BaAg2SiSe4 in I222, orthorhombic; r²SCAN+rVV10; band centre from the valence band top (filled shells, Se 4p): -3.65 eV
Rb2LiGaBi2 in Ibam, orthorhombic; r²SCAN+rVV10; band centre from the valence band top (filled shells, Bi 6s): -10.37 eV; electrons per atom (filled shells, Bi 6p): 4.1; band centre from the valence band top (filled shells, Bi 6p): -1.60 eV
GdHCl2 in P63/mmc; r²SCAN+rVV10; band centre from the valence band top (filled shells, Cl 3p): -2.24 eV
K2UCl5 in Pnma; r²SCAN+U; band centre from the valence band top (filled shells, Cl 3p): -3.95 eV